Simulation summary

Ga₅AlN₆ in Cm, (001) biaxial strain, ε = +0.8% by GGA-PBEsol => elastic strain energy 1.505 meV/atom, mean biaxial stress (tension positive) 2.788 GPa
Sr2ZrSnO6 in I4/m, -0.75% biaxial strain in the (100) plane by GGA-PBEsol => elastic strain energy 1.654 meV/atom, mean biaxial stress (tension positive) -2.415 GPa
cubic perovskite KMnF₃ in Pm3̄m, (001) biaxial strain, ε = -1% by PET-OMat-S (machine-learned potential) => elastic strain energy 1.236 meV/atom, mean biaxial stress (tension positive) -1.305 GPa
KNbO₃ in Pm3̄m, (001) biaxial strain, ε = +1% by LAK => elastic strain energy 3.066 meV/atom, mean biaxial stress (tension positive) 4.253 GPa
WSSe, sheet, ε_biax = +2.4% in plane by WC => elastic strain energy 16.76 meV/atom, avg. in-plane σ_2D (tension > 0) 3.656 N/m
Bi2O2Se in I4/mmm, +4.5% shear strain between [100] and [001] by GGA-PBE => elastic strain energy 1.308 meV/atom, shear component of the stress tensor 0.513 GPa
KMoS₂ in P1̄, -1% uniaxial strain parallel to [100] by GGA-PBE => elastic strain energy 0.810 meV/atom, σ (uniaxial, tension positive) -1.305 GPa
Si₂N₂O in Cmc2₁, +1% uniaxial strain parallel to [100] by DFT-LDA => elastic strain energy 0.951 meV/atom, σ (uniaxial, tension positive) 2.755 GPa
ScSbSe₂Te in R3m, +0.75% uniaxial strain parallel to [11̄00] by MACE-MPA-0+D3(BJ) (machine-learned potential) => elastic strain energy 0.232 meV/atom, σ (uniaxial, tension positive) 0.369 GPa
Sn₂Al in I4/mmm, ε = -4.5% along [110], all other strain components zero by SevenNet-l3i5 (machine-learned potential) => elastic strain energy 9.173 meV/atom, σ (uniaxial, tension positive) -2.841 GPa
GaTe, sheet, +0.75% uniaxial strain along a shortest lattice vector by SevenNet-0 (machine-learned potential) => elastic strain energy 0.311 meV/atom, in-plane uniaxial stress (+ tensile, − compressive) 0.353 N/m
GeSi2N4 in Pm, +1.12% shear strain between [001] and [010] by GFN1-xTB (tight binding) => elastic strain energy 0.289 meV/atom, shear component of the stress tensor 0.705 GPa
HfRhGe in P6̄2m, (0001) biaxial strain, ε = +2% by r2SCAN meta-GGA (remark: doubtful) => elastic strain energy 7.768 meV/atom
cubic SrF₂, (110) biaxial strain, ε = -0.5% by PET-OMat-S (machine-learned potential) => elastic strain energy 0.292 meV/atom, mean biaxial stress (tension positive) -0.567 GPa
Ga₃AsSb₂ in Imm2, -0.8% uniaxial strain parallel to [100] by GGA-PBE => elastic strain energy 0.463 meV/atom, σ (uniaxial, tension positive) -0.672 GPa
Al2PAs in R3m, -0.5% biaxial strain in the (0001) plane by GFN1-xTB (tight binding) => elastic strain energy 0.502 meV/atom, mean biaxial stress (tension positive) -0.758 GPa
4H-Ge in P63/mmc, +4.5% biaxial strain in the (0001) plane by GGA-PBEsol => elastic strain energy 38.12 meV/atom, mean biaxial stress (tension positive) 5.917 GPa
Ni2GaBi in Pmn21, -1.6% biaxial strain in the (001) plane by MACE-MPA-0 (machine-learned potential) => elastic strain energy 2.053 meV/atom, mean biaxial stress (tension positive) -1.243 GPa
Ti₃SiO₈ in Cmmm, +1.2% shear deformation between [010] and [100] by rigid-ion Morse (force field) => elastic strain energy 0.491 meV/atom, shear component of the stress tensor 1.332 GPa
MoSeTe in P-6m2, +5.4% shear strain between [11-20] and [1-100] by optB88-vdW => elastic strain energy 11.45 meV/atom, shear component of the stress tensor 2.875 GPa
ordered Mg₀.₅Cd₀.₅Te in P4̄m2, ε = +2.4% along [001], all other strain components zero by GGA-PBE (remark: doubtful: it includes the strain energy of another functional's geometry) => elastic strain energy -5.417 meV/atom
rutile SnO₂, -1% uniaxial strain parallel to [001] by rigid-ion Morse (force field) => elastic strain energy 1.325 meV/atom, σ (uniaxial, tension positive) -3.566 GPa
ordered GaAs₀.₂Sb₀.₈ in I4̄m2, (110)-plane biaxial strain: +2%, cell clamped out of plane by MACE-MPA-0 (machine-learned potential) => elastic strain energy 7.532 meV/atom, mean biaxial stress (tension positive) 2.029 GPa
IrMn in P4/mmm, -1.5% uniaxial strain parallel to [110] by MACE-MPA-0 (machine-learned potential) => elastic strain energy 1.767 meV/atom, σ (uniaxial, tension positive) -2.806 GPa
Ba₂SbI in P4/mmm, (001) biaxial strain, ε = +1.6% by PET-OMAD-S (machine-learned potential) => elastic strain energy 4.298 meV/atom, mean biaxial stress (tension positive) 0.980 GPa
rutile-type RuO₂, (001) biaxial strain, ε = -2.4% by PET-OMAD-S (machine-learned potential) => elastic strain energy 16.02 meV/atom, mean biaxial stress (tension positive) -10.82 GPa
Y₂InGaO₆ in R3, +4.5% shear deformation between [11̄00] and [0001] by GGA-PBEsol => elastic strain energy 4.967 meV/atom, shear component of the stress tensor 2.711 GPa
Fe₃Co₂Ni in P2/m, (100)-plane biaxial strain: +2%, cell clamped out of plane by GGA-PBE (remark: doubtful) => elastic strain energy 11.12 meV/atom
Fe3CoPtNi in P3m1, -1.5% biaxial strain in the (0001) plane by PET-OMat-S (machine-learned potential) => elastic strain energy 6.230 meV/atom, mean biaxial stress (tension positive) -5.586 GPa
La2SSe2 in P-6m2, +2.4% biaxial strain in the (10-10) plane, other dimensions held by GGA-PBE => elastic strain energy 11.97 meV/atom, mean biaxial stress (tension positive) 2.216 GPa
Co₂PtNiSi₄ in Pm, -1.2% uniaxial strain parallel to [010] by GFN1-xTB (tight binding) (remark: doubtful: it relaxed to a cell whose proportions differ from the given one's by over 8%) => elastic strain energy 0.342 meV/atom, σ (uniaxial, tension positive) -0.873 GPa
ordered Ga₀.₆Al₀.₄P in Cm, ε = -3% along [100], all other strain components zero by GFN1-xTB (tight binding) => elastic strain energy 8.695 meV/atom, σ (uniaxial, tension positive) -4.337 GPa